Simulation summary

Calculations on Ga2GeTe2 [P3m1] with hybrid DFT (HSE06) yield a calculated least direct gap of 0.96 eV and a calculated band gap with spin-orbit coupling of 0.86 eV.
Calculations on LiB<sub>28</sub>N<sub>28</sub> [P-1] with r2SCAN+D4 yield a volume of 8.8 Å³ per atom.
With DFT (r2SCAN), we obtain for MgTa<sub>5</sub>N<sub>6</sub> [P6<sub>3</sub>/mmc] a calculated band gap of 0.00 eV.
Calculations on the KCa<sub>2</sub>Au<sub>4</sub> (001) surface [I4/mmm] with DFT (PBEsol) yield a work function of 1.57 eV.
Calculations on Li<sub>6</sub>Rh<sub>4</sub>Pt<sub>8</sub>Ge<sub>3</sub>Si<sub>3</sub> [P-3m1] with r2SCAN+rVV10 yield a volume of 15.0 Å³ per atom.
With r2SCAN+rVV10, we obtain for Ta<sub>2</sub>MoBAs [Cmcm] a volume of 14.6 Å³ per atom.
With the study of adsorption in HSE06+D4 (starting from r2SCAN's structures), we obtain for the Zr<sub>5</sub>RuSb<sub>3</sub> (10-10) surface [P6<sub>3</sub>/mcm] an adsorption energy of H by HSE06+D4 of -1.09 eV.
With r2SCANh, we obtain for LiSiSe<sub>2</sub> [P-1] a volume of 22.7 Å³ per atom.
Calculations on a Ca substitutional on Na (Ca<sub>Na</sub>) in Na<sub>2</sub>AlF<sub>5</sub> [Cmcm] with r2SCAN, against HSE06's band edges yield a defect's donor level, below the conduction-band bottom of 1.28 eV and a defect's deepest level, from the nearer band edge of 1.28 eV.
Calculations on NaGeB<sub>3</sub> [Amm2] with DD-r2SCANH with spin-orbit coupling yield an excess of the least direct gap over the band gap by DD-r2SCANH of 0.00 eV.
With DFT (r2SCAN), we obtain for Sr<sub>3</sub>NTe [Cmcm] a volume of 30.5 Å³ per atom.
With hybrid DFT (HSE06), we obtain for AgVP2Se6 [P1] a calculated band gap of 1.53 eV.